Simulation summary

## CF* on Ru(0001)
optB88-vdW//rev-vdW-DF2 results
remark: the same calculation in rev-vdW-DF2 missed its lab check
ΔEf (vs. CH4(g), HF(g), H2(g)): 1.06 eV

## H2O/2OH defect from one additional water molecule in reduced-density a-InGaZnO4 (5.53 g/cm³), at a site beside a void where it rests at charge 0 as two hydroxyls, with O bonded to Ga at 1.97 Å, In at 2.15 Å, and O bonded to Ga at 1.93 Å, In at 2.16 Å, Fermi level at the conduction band minimum, against water vapour
HSE06 (relaxed in HSE06) results
remark: a learned potential made the glass; not checked against measurements, and a related check on crystals missed; without dispersion; one site in one model
formation energy in charge state 0: -0.63 eV

## cyclo[CH(O)CH2CHCHCHCH] adsorbed on Mo(110)
rev-vdW-DF2 results
remark: this method missed its lab check
ΔEf (vs. H2O(g), CH4(g), H2(g)): 3.51 eV